First-principles data

TiN (Fm-3m), coherent twin boundary through the cations on (111) by RPBE on r2SCAN geometries (remark: not checked against measurements) -> fault energy per unit area 388 mJ/m²
cubic Ag (elemental silver) (No. 225), (111) coherent twin boundary, under 2% tensile biaxial strain in the plane by LDA on r2SCAN geometries (remark: not checked against measurements) -> fault energy per unit area 19.0 mJ/m²
cubic NiAl (nickel monoaluminide) (No. 221), APB on (110), with a shift of 1/2[1-11], after sliding sideways from the ideal structure by PBEsol on r2SCAN geometries (remark: the same calculation in r2SCAN missed its lab check) -> fault energy per unit area 518 mJ/m²
GaP (F-43m), intrinsic stacking fault on (111), with 2×10²⁰ free holes per cm³ by HSE06 on r2SCAN geometries (remark: not checked against measurements) -> fault energy per unit area 37.0 mJ/m²
cubic Pt3Ti (No. 221), intrinsic superlattice stacking fault (S-ISF) on (111), with a shift of 1/3[-1-12] by RPBE on r2SCAN geometries (remark: the same calculation in r2SCAN missed its lab check) -> fault energy per unit area -49.9 mJ/m²
cubic Si (silicon) (No. 227), (111) intrinsic stacking fault, under 2% compressive biaxial strain in the plane by LDA on r2SCAN geometries (remark: not checked against measurements) -> fault energy per unit area 10.6 mJ/m²
cubic Ge (germanium) (No. 227), (111) coherent twin boundary, with 2×10²⁰ free holes per cm³ by DFT-r2SCAN (remark: not checked against measurements) -> fault energy per unit area 34.9 mJ/m²
cubic CdTe (cadmium telluride) (No. 216), APB on (110), after sliding sideways from the ideal structure, with 10×10²⁰ free holes per cm³ by LDA on r2SCAN geometries (remark: not checked against measurements) -> fault energy per unit area 734 mJ/m²